Compound; Symmetry; System; Method; Remark; Result
Y₂ScAu; Imm2, No. 44; (010)-oriented surface, 12.7 Å film; DFT (LDA); -; vacuum work function 3.54 eV
CuAl₈; I4/mmm, No. 139; -; EAM (force field); -; volume 14.9 Å³ per atom
Ta₃B₂; P4/mbm, No. 127; sulfur incorporated on the boron sublattice, 1 in 12; r2SCAN+SOC; -; DOS near EF (about ±0.4 eV) 0.231 states/eV per atom
GaAl₅As₄Sb₂; Cm, No. 8; -; PET-MAD-S 1.6 (machine-learned potential); -; volume 25.0 Å³ per atom
NiAgCu₄; P3̄m1, No. 164; -; DFT-PBEsol; -; "single-crystal elastic constant C13 102.6 GPa; single-crystal elastic constant C33 272.2 GPa; single-crystal elastic constant C44 45.34 GPa; max. atomic spin moment ms 0.225 Bohr magnetons; νH 0.343; polycrystalline longitudinal elastic wave velocity vl 5.012 km s⁻¹"
Fe2Ge; -; (10-10) film, about 11 Å thick, with Co for the outermost Fe; DFT-HSE06; doubtful; vacuum work function 4.47 eV
Hg₄ZnSe₂Te₃; Imm2, No. 44; (100)-oriented surface, 4.4 Å film; DFT-HSE06; -; computed bandgap 1.74 eV
InSnBr₃; R3̄, No. 148; (101̄0)-oriented surface, 4.5 Å film; DFT-r2SCAN; -; EA 2.77 eV
Ge₂Si₉C; Cm, No. 8; neutral silicon vacancy (site 2 of 5), 48-atom cell, from the pure elements; PET-OMAD-S (machine-learned potential); -; defect formation enthalpy ΔHf 1.98 eV
BaBiAgSSe₂; Cmcm, No. 63; -; SCAN; doubtful: it includes the strain energy of another functional's geometry; E_f -0.98 eV per atom
Cd3HgS2Te2; P3m1; -; DFT-HSE06; -; computed bandgap 0.51 eV
La₂AuCu₄Si₃; C222, No. 21; gallium incorporated on the silicon sublattice (5-fold site), 1 in 9; DFT-HSE06; -; DOS near EF (about ±0.4 eV) 0.334 states/eV per atom
HfTiSe₄; C2/m, No. 12; ultrathin sheet, 1 layer; optPBE-vdW; -; E_f -1.17 eV per atom
Au4In3Sb; I4/mmm; neutral Au vacancy (next to 4 In and 2 Sb), 32-atom cell; DFT-r2SCAN; -; "mean radial displacement of the defect's first coordination shell (positive outward) 0.042 Å; maximum host-atom displacement 0.152 Å"
Hf₃W₃C₄Si₂; P3m1, No. 156; -; DFT-r2SCAN; -; "cell length a 3.209 Å; c lattice constant 17.62 Å"
Cs6GaBAs4; C2; -; DFT-r2SCAN; -; volume 42.7 Å³ per atom
Ba₂Mg₄Sn₃Ge; C222, No. 21; silver incorporated on the magnesium sublattice (site 3 of 3), 1 in 12; DFT-r2SCAN; -; DOS near EF (about ±0.4 eV) 0.319 states/eV per atom
Fe4Pt3Ni9; Cmmm; neutral Pt vacancy (site 1 of 2), 32-atom cell, from the pure elements; DFT-r2SCAN; -; defect formation enthalpy ΔHf 2.27 eV
Hf₂TaMoSi₂; Pmc2₁, No. 26; (110)-oriented surface, 9.7 Å film; r2SCAN+D3(BJ)-ATM+SOC; -; computed bandgap 0.00 eV
Sc6Ru5Ge; Immm; neutral Sc vacancy (next to 2 Ge, 6 Ru and 6 Sc), 24-atom cell, from the pure elements; DFT-r2SCAN; -; defect formation enthalpy ΔHf 2.88 eV
La₂Pd₄CuGa₃; P4̄m2, No. 115; -; DFT-PBEsol; -; DOS near EF (about ±0.4 eV) 0.647 states/eV per atom
CaLaFe2O6; R32; neutral La-on-Ca antisite, 40-atom cell; r2SCAN+rVV10; -; "DOS near EF (about ±0.4 eV) 0.248 states/eV per atom; spin polarization P close to the Fermi level -14.03 %; total spin magnetic moment of the cell 34.92 Bohr magnetons; max. atomic spin moment ms 3.640 Bohr magnetons"
Zr₃SnTe₈; P6₃mc, No. 186; neutral tellurium vacancy (site 4 of 4), 24-atom cell, from the pure elements; MS-B86bl; doubtful: it includes the strain energy of another functional's geometry; defect formation enthalpy ΔHf 1.31 eV
Cs₂Sb₂Al₂O₇; P3̄m1, No. 164; -; DFT-HSE06; -; "computed largest gap near EF 4.721 eV; computed gap between the highest occupied and lowest unoccupied levels 4.721 eV"
Sr4S3; R-3m; -; r2SCAN+SOC; doubtful: it includes the strain energy of another functional's geometry; E_f -2.09 eV per atom
LaZn₂GaGe; Imm2, No. 44; -; WC; -; DOS near EF (about ±0.2 eV) 0.289 states/eV per atom
Mg3Al13; Amm2; neutral Al-on-Mg antisite (next to 11 Al and 1 Mg), 32-atom cell; DFT-PBEsol; doubtful: the k-mesh, or the interpolation on it, may be too coarse; DOS near EF (about ±0.4 eV) 0.354 states/eV per atom
CsLiCd₃O₄; Cm, No. 8; neutral cadmium vacancy (site 1 of 3), 27-atom cell; DFT-HSE06; doubtful: the result may owe much to the strain of another method's geometry; "computed largest gap near EF 1.083 eV; computed gap between the highest occupied and lowest unoccupied levels 0.477 eV"
CdAlSbSe; R3m, No. 160; (112̄0)-oriented surface, 10.8 Å film; r2SCAN+D4; -; surface formation energy 0.57 J/m^2
BaAg2GaGe; P4/nmm; neutral Ga vacancy, 30-atom cell, from the pure elements; PET-OMat-S (machine-learned potential); -; defect formation enthalpy ΔHf 0.87 eV
NbSb₁₃Te₂₁; R3, No. 146; -; PBEsol+DMFT; -; "largest local d moment surviving at long times in the paramagnet 1.868 Bohr magnetons; largest instantaneous d-electron local moment 2.386 Bohr magnetons"
Sc₃Cu₂Ga₉; C2/m, No. 12; hafnium incorporated on the scandium sublattice (next to 2 Cu and 10 Ga), 1 in 6; vdW-DF2; doubtful: it includes the strain energy of another functional's geometry; energy of substitution 0.96 eV